First-principles data

Task: estimate the PET-MAD-S 1.6 (machine-learned potential) result for FrK$_{2}$F$_{3}$ (space group #164) (+1.2% [0001] uniaxial strain).
Answer: volume 22.5 Å³ per atom

Task: estimate the r2SCAN result for GeSn$_{9}$ (space group #160) (+1.5% (0001) biaxial strain).
Answer: volume 34.9 Å³ per atom

Q: What does HSE06 give for ZrHfNbN$_{3}$ (space group #156) (-1.5% (0001) biaxial strain)?
A: The volume is 11.1 Å³ per atom.

Q: What does MS1 give for Zr3C (space group Immm)?
A: The volume is 19.2 Å³ per atom.